Computed values

Li₂FeCl₄ (dilithium iron tetrachloride) [Cmmm]
functional: PET-OMat-S (machine-learned potential)
enthalpy of formation: -1.50 eV atom⁻¹

GeSnO2 [P4mm]
functional: r²SCAN+rVV10
enthalpy of formation: -1.30 eV atom⁻¹

ordered GaP₀.₅As₀.₅ [C2]
functional: PET-MAD-S 1.6 (machine-learned potential)
enthalpy of formation: -0.47 eV atom⁻¹

HfS₃SeW [P3m1]
functional: r²SCAN
remark: doubtful: it includes the strain energy of another functional's geometry
enthalpy of formation: -1.08 eV atom⁻¹